At the r2SCAN+SOC level, Ti6ZnBi [P-6m2] (remark: doubtful: the average over energy may be far from the value at the Fermi level itself, and can even change the other way) shows a density of electronic states g(E) within roughly 0.4 eV on either side of the Fermi level of 1.096 states/eV per atom.

At the DFT (PBEsol) level, AlPdFeHf [I-4m2, no. 119] shows a density of electronic states g(E) within roughly 0.4 eV on either side of the Fermi level of 0.565 states/eV per atom and a maximum atom-resolved spin moment of 1.152 Bohr magnetons.

At the DFT (PBEsol) level, Li_Ga in GaZnTiZr [I-4m2, no. 119] (12.5% Li) shows a density of electronic states g(E) within roughly 0.4 eV on either side of the Fermi level of 0.789 states/eV per atom.

According to DFT-LDA, V_La^{0} (14-fold site) in Ga4YLa3 [P4/mmm, no. 123] (32-atom cell) has a density of electronic states g(E) within roughly 0.4 eV on either side of the Fermi level of 0.749 states/eV per atom.

At the DFT (PBEsol) level, AlNi3Co3Nb [Amm2, no. 38] shows a density of electronic states g(E) within roughly 0.4 eV on either side of the Fermi level of 1.038 states/eV per atom, a spin polarisation near the Fermi level of -33.01 % and a maximum atom-resolved spin moment of 0.837 Bohr magnetons.

At the HSE12 level, H_i^{0} in AuRh2Mg8 [P-1, no. 2] (33-atom cell) shows a density of electronic states g(E) within roughly 0.4 eV on either side of the Fermi level of 0.256 states/eV per atom.

At the DFT (PBEsol) level, Ni_Mo in MoP2 [Cmc21, no. 36] (1 in 12) shows a density of electronic states g(E) within roughly 0.4 eV on either side of the Fermi level of 0.228 states/eV per atom.

According to TM, Zn3PdPt2Zr3 [P31m, no. 157] has a density of electronic states g(E) within roughly 0.4 eV on either side of the Fermi level of 0.643 states/eV per atom.